DFT results

Crystal	Space group	System	Functional	Remark	Top optical phonon [cm-1]
CaLi₂Pt	P4/mmm, No. 123	-	rev-vdW-DF2	without LO-TO splitting	393
ordered Ta₀.₆Nb₀.₄	R3̄m, No. 166	on the lattice of Ta3Mo2	r²SCAN	without LO-TO splitting	205
InO₄P	I4₁/amd, No. 141	-	PET-OMAD-S (machine-learned potential)	without LO-TO splitting	1029
TlScF6	R-3	+3.6% uniaxial strain along [0001]	GGA-PBEsol	without LO-TO splitting	574